DFT results

Calculations on the V<sub>3</sub>C<sub>2</sub> (010) surface (space group Cmcm, No. 63) (4.6 Å slab) with DFT-r2SCAN yield an electronic DOS in a window of about ±0.2 eV centered on the Fermi energy of 0.757 states/eV per atom.

With r2SCAN+rVV10, we obtain for TiBi2 (space group I4/mcm) an electronic DOS in a window of about ±0.2 eV centered on the Fermi energy of 0.519 states/eV per atom.

With HSE06+D3(BJ), we obtain for a 2D form of TaWS<sub>3</sub>Se (space group Cm, No. 8) (2L) an electronic DOS in a window of about ±0.2 eV centered on the Fermi energy of 0.314 states/eV per atom.

Calculations on LaPdCuGa (space group R3m, No. 160) with WC yield an electronic DOS in a window of about ±0.2 eV centered on the Fermi energy of 0.671 states/eV per atom and an avg. Fermi velocity v<sub>F</sub> of 4.295 10⁵ m/s.

Calculations on the YbAuSb (10-10) surface (space group P6<sub>3</sub>mc, No. 186) (12.1 Å slab) with SCAN+rVV10 yield an electronic DOS in a window of about ±0.2 eV centered on the Fermi energy of 0.171 states/eV per atom.

With r2SCAN+SOC, we obtain for W<sub>3</sub>RuIr<sub>2</sub> (space group P4/mmm, No. 123) an electronic DOS in a window of about ±0.2 eV centered on the Fermi energy of 0.616 states/eV per atom.

Calculations on a (010)-oriented slab of SrAg<sub>2</sub>In<sub>5</sub> (slab thickness of about 12 Å, indexed in the ordered cell, In atoms nearest the surface replaced with Ga) with DFT-HSE06 yield an electronic DOS in a window of about ±0.2 eV centered on the Fermi energy of 0.330 states/eV per atom.

With optB88-vdW, we obtain for Ta<sub>3</sub>WMo<sub>2</sub> (space group P4/mmm, No. 123) an electronic DOS in a window of about ±0.2 eV centered on the Fermi energy of 0.666 states/eV per atom.

Calculations on CSi<sub>7</sub> (space group C2/m, No. 12) with r2SCAN-L yield an electronic DOS in a window of about ±0.2 eV centered on the Fermi energy of 0.394 states/eV per atom.

Calculations on the Zr<sub>3</sub>RhNi<sub>2</sub>Ga<sub>3</sub> (10-10) surface (space group P-62m, No. 189) (17.9 Å slab) with DFT-PBEsol yield an electronic DOS in a window of about ±0.2 eV centered on the Fermi energy of 0.737 states/eV per atom.

Calculations on the (010) surface of Ca2AlSi (space group Amm2) (11.1 Å film) with DFT-PBEsol yield an electronic DOS in a window of about ±0.2 eV centered on the Fermi energy of 0.492 states/eV per atom.

With DFT-PBEsol, we obtain for triiron aluminide (space group P6<sub>3</sub>/mmc, No. 194) an electronic DOS in a window of about ±0.2 eV centered on the Fermi energy of 0.815 states/eV per atom, a spin polarization near the Fermi level of 5.22 % and a largest atomic spin magnetic moment of 2.161 μ_B. Experiment gives Fe3Al (ordered bcc, Fm-3m) an ordered moment of 2.14 μB (for Fe, Fe site with eight Fe neighbours).